With r2SCAN+rVV10, we obtain for HfO2:In (Pca2₁, 6.25% cation-site substitution, 1.56% of O sites vacant for charge balance) (no applied stress, one quasirandom Hf30In2O63 supercell, single-domain homogeneous reversal by way of the T phase (P4_2/nmc)) a mean anion displacement between the two polarization states, relative to the cations of 0.542 Å and an effective charge of an anion over its travel of -1.95 e.

Calculations on a Sb dopant on a Mg site (Sb(Mg)) in rutile magnesium fluoride [P4_2/mnm] with G0W0@r2SCAN + r2SCAN relaxation energies (remark: the host's gap may be too narrow; not converged with the cell's size; not checked against measurements) yield a donor level (+1/0) above E_v of 8.46 eV, an acceptor level (0/-1) above E_v of 9.72 eV and a double acceptor level (-1/-2) above E_v of 10.58 eV.

With CCSD(T)//ωB97X-D3(BJ), we obtain for the dipolar dissociation (DD) channel e⁻ + SiH2(OH) → [OH]⁻ + [SiH2]⁺ + e⁻ (gas phase) (remark: not checked against measurements) a thermochemical threshold at 0 K of 11.55 eV.

Calculations on gaseous ScMe2(OH)⁺ (doublet, cation of: hydroxodimethylscandium) with ωB97X-D3(BJ) yield a stockholder (Hirshfeld) charge on Sc of 0.99 e, a minimum Hirshfeld partial charge on any one CH3 ligand of -0.13 e, a Hirshfeld charge per methyl ligand (most positive value) of 0.30 e, a q_Hirshfeld(OH) of -0.16 e, a Hirshfeld spin on Sc of 0.16 and a minimum Hirshfeld spin population of an individual coordinated methyl group of 0.00.

Calculations on the isolated neutral O–Cd diatomic system (lowest-lying state found, unrestricted orbitals) with scalar-relativistic LDA (remark: unlike r2SCAN's) yield a number of unpaired electrons (n_α − n_β) at r = 2 Å of 0.00.

With harmonic transition-state theory on optB88-vdW//rev-vdW-DF2, we obtain for *SiCl2F2 → *SiCl2F + *F on NbSi2(10-12) (Si-terminated) (remark: the same calculation in rev-vdW-DF2 missed its lab check on barriers) a base-10 logarithm of the forward reaction rate constant in s⁻¹ at 200 °C of 2.7, a base-10 logarithm of the forward reaction rate constant in s⁻¹ at 300 °C of 4.3, a base-10 logarithm of the forward reaction rate constant in s⁻¹ at 400 °C of 5.5, a log10 of the site-normalized backward rate constant in s⁻¹ at unit coverages, 300 °C of 1.2 and a log10 of the reactive sticking probability at 300 °C of -8.4.

Calculations on gaseous Ge(NCO)4⁺ (doublet, cation of: tetrakis(isocyanato)germane) with ωB97X-D3(BJ) yield a shortest central atom–ligand distance d(Ge–N) of 1.755 Å, a maximum centre-to-ligand Ge–N distance of 1.850 Å, a narrowest N–Ge–N angle of 83 deg and a largest N–Ge–N bond angle of 123 deg.

With HSE06 on r2SCAN geometries, we obtain for a Ga atom (bonded to 4 O; 3.64 Å from the defect) at interstitial H (charge -1; as a hydroxyl; nearest metals Ga at 2.3 Å, Zn at 2.3 Å, Zn at 2.4 Å, Zn at 2.6 Å and Zn at 2.7 Å) in amorphous Ga-Zn oxide (Ga:Zn = 1:2) (remark: such values missed their lab check; a learned potential made the glass; metals trap two of the electrons, and in HSE06 such forms are almost never as stable as charge +1; includes a lasting rearrangement of the glass) a gallium-71 quadrupolar coupling C_Q of -14.2 MHz.

Calculations on CCN(a) → CN(a) + C(a) on IrSi(011) (Si termination, b < a < c) with harmonic transition-state theory on r2SCAN+rVV10//rev-vdW-DF2 (remark: the same calculation in rev-vdW-DF2 missed its lab check on barriers) yield a base-10 logarithm of the forward reaction rate constant in s⁻¹ at 200 °C of -5.0, a base-10 logarithm of the forward reaction rate constant in s⁻¹ at 300 °C of -1.9, a base-10 logarithm of the forward reaction rate constant in s⁻¹ at 400 °C of 0.3 and a log10 of the site-normalized backward rate constant in s⁻¹ at unit coverages, 300 °C of 3.7.

Calculations on the polar dissociation of an isolated PtOCl molecule to PtCl⁺ and O⁻ by electron impact with B2GP-PLYP-D3(BJ)//ωB97X-D3(BJ) (remark: not checked against measurements; a ground state's spin is unsure) yield a thermochemical threshold at 0 K of 12.04 eV.

With HSE06 on r2SCAN geometries, we obtain for an O atom (bonded to 4 In at 2.08 to 2.26 Å) in amorphous In-Ga-Zn oxide (In:Ga:Zn = 10:1:1) (defect-free, quenched sample 2) (remark: such values missed their lab check; a learned potential made the glass) a ¹⁷O QCC (C_Q) of -2.90 MHz.

With r2SCAN meta-GGA, we obtain for a C dopant on an O site paired with a Si dopant on a Hf site (C(O)–Si(Hf)) in monoclinic HZO [Pc] (polar orthorhombic phase, Hf and Zr in alternate (001) planes, charge +4, at a 4-fold site of O, C1 symmetry, local vibrational mode: the 4th highest of 5) a fraction of the mode's kinetic energy localized on the defect's Si atom of 0.24, a proportion of the vibrational mode's kinetic energy carried by an O neighbour 1.28 Å away from the C of the defect (greater share of 2 such neighbours) of 0.23, a proportion of the vibrational mode's kinetic energy carried by an O neighbour 1.28 Å away from the C of the defect (lesser share of 2 such neighbours) of 0.20, a fraction of the mode's kinetic energy on one O atom 1.68 Å from the defect Si atom of 0.14, a fraction of the mode's kinetic energy localized on the defect's C atom of 0.08 and a fraction of the mode's kinetic energy on one O atom 1.66 Å from the defect Si atom of 0.06.

With harmonic transition-state theory on optB88-vdW//rev-vdW-DF2, we obtain for the reaction Al(iPr-amd)Cl* → AlCl* + iPr-amd* on Al/Ni-terminated NiAl(110) (iPr-amd: N,N'-diisopropylacetamidinate) (remark: the same calculation in rev-vdW-DF2 missed its lab check on barriers; the saddle has no imaginary mode on a rigid slab; DFT didn't follow the whole path) a base-10 logarithm of the forward reaction rate constant in s⁻¹ at 200 °C of 0.1, a base-10 logarithm of the forward reaction rate constant in s⁻¹ at 300 °C of 2.0, a base-10 logarithm of the forward reaction rate constant in s⁻¹ at 400 °C of 3.3 and a log10 of the site-normalized backward rate constant in s⁻¹ at unit coverages, 300 °C of 7.9.

Calculations on a P atom (bonded to 3 H, and to Ta of the surface) of intact adsorbed PH3 on distorted cubic TaN(100) without adsorbates (surface coverage 0.65 nm⁻²) with r2SCAN+rVV10 (remark: the thin slab distorts; the surface is metastable, as it has a lower form) yield an interatomic distance between bonded P and H atoms of 1.41 Å, a phosphorus–tantalum bond distance to the surface of 2.58 Å and a vertical distance above the highest heavy atom of the adsorbate-free surface of 1.9 Å.

With PBE0-D3(BJ) on r2SCAN+rVV10 geometries, we obtain for the reaction Si-N + H2O → Si-OH + H-N of one molecule with one Si-N bond in H-containing amorphous SiOCN (11 at.% H, simulated as Si40O40N18C10H14) (attack on one representative Si center with 2 O, 1 N and 1 C neighbors, breaking its 1.73 Å bond to the N that bridges 3 Si at 116° and 118° to that bond) (remark: the same calculation in r2SCAN+rVV10 missed its lab check on reaction energies; the glass is a bond-switching model; the attacked bond doesn't fully break) a reaction energy ΔE referenced to the isolated molecule and the bare glass, negative if favorable of 0.89 eV.

Calculations on the gas-phase ligand exchange Pt(MeCp)(CH3)3 + AlI3 → Pt(MeCp)(CH3)2I + Al(CH3)I2 with ωB97X-D3(BJ) yield a molar activation entropy from infinitely separated reactants along the singlet reaction path at 1 bar and 298 K of -208.1 J/(mol K) and a zero-point energy of the singlet transition state relative to the separated reactants of 0.9 kJ mol⁻¹.

With r2SCAN-D4//PBE0-D3(BJ), we obtain for the gas-phase reaction GaMe2(NEt2) → GaHMe2 + EtN=CHMe (remark: not checked against measurements) a reaction enthalpy at 298 K of 122.0 kJ mol⁻¹.

Calculations on tetrakis(ethylmethylamido)hafnium adsorbed on a full inhibitor layer of acetic acid (bound by AcOH → C2H3O2* + ½ H2; 7.6 per nm²) on clean Ru(0001) surface (lateral cell area: 1.57 nm²) with r2SCAN+rVV10 (remark: not checked against measurements; the inhibitors move aside, over an unknown barrier) yield an adsorption energy of the intact molecule, negative when bound of -0.72 eV.

Calculations on a shorted capacitor of tetragonal (P4mm) KNbO3 (001) between VN(001) electrodes (17 cation planes thick, ending in NbO2, rock-salt VN strained to fit the film, abrupt single-domain model) with r2SCAN+rVV10 (remark: this method missed its lab check; sensitive to the k-mesh; carriers spilled into the film in r2SCAN+rVV10, so barriers and fields reflect a pinned band edge, not the interface; includes any change in the interface's bonding) yield a Φ_n(P away from electrode) − Φ_n(P toward electrode) of 0.03 eV, a Φ_n(P away from electrode) − Φ_n(P toward electrode), scaled to a thick film of 0.03 eV and a λ_eff of the electrode/film interface of 0.003 Å.

With PBE0-D3(BJ), we obtain for the gas-phase reaction TiCl3(NHtBu) → TiCl3 + NHtBu a R(Ti-N_LG) in the reactant, LG = leaving group of 1.828 Å, a cumulative Wiberg-Mayer bond order of the leaving ligand to the remaining fragment of 1.23, a relaxed force constant of the cleaved bond, before cleavage of 382 N/m, a Bader charge of the leaving ligand in the reactant of -0.34 e and a vertical electronic dissociation energy (unrelaxed fragments) of 351 kJ mol⁻¹.

With r2SCAN+rVV10 on r2SCAN geometries, we obtain for the recoil ejection of HfF from the surface of fluorinated monoclinic HfO2(001), with 7.6 bridging F per nm² (kick along the outward normal to the group HfF as a whole with ligands that it shared with its neighbours, which has 4 Hf-O, 1 Hf-F and 1 F-Hf bonds to the surface and whose Hf lies 1.13 Å below the highest atom, 1.06 nm² cell at 0 K) (remark: not checked against measurements) an unrelaxed binding energy of HfF (cost of removal as a neutral unit, all atoms fixed) of 21.08 eV.

With r2SCAN meta-GGA, we obtain for orthorhombic molybdenum mononitride [Pnma] a mean net atomic charge of Mo from Bader (QTAIM) analysis of 1.46 e and a mean net atomic charge of N from Bader (QTAIM) analysis of -1.46 e.

With HSE06 hybrid DFT, we obtain for an O atom (bonded to 1 Ga at 1.87 Å, 2 Zn at 2.04 to 2.17 Å and 1 In at 2.17 Å; 3.5 Å from the defect's centre; 4.1 Å into the amorphous InGaZnO4 from the interface) at interstitial H (charge +1; 4.7 Å into the amorphous InGaZnO4 from the interface) in a stack of a-Al2O3 on a-InGaZnO4 (remark: one small model of the interface; includes a wider rearrangement of the stack) an O IAO charge (ground state) of -0.98 e.

Calculations on an O atom (neighbours Ga at 1.90 Å (which has 4 O), Zn at 1.90 Å (4 O), In at 2.10 Å (6 O), In at 2.47 Å (6 O)) in a-InGaZnO (In:Ga:Zn = 1:2:1) (defect-free, melt-quenched sample 3, broadened by 1 eV, energy scale aligned to the experimental peak of ZnO) with LAK with a full core hole on r2SCAN geometries (remark: such values missed their lab check; a learned potential made the glass) yield a photon energy at which the O K-edge absorption cross section first reaches 0.25 Mb of 532.25 eV, an O K-edge XAS centroid (528–548 eV) of 538.72 eV, an O K-edge NEXAFS peak position (1st of 2) of 534.1 eV and an energy position of oxygen K-edge XANES peak 2 of 2 of 539.6 eV.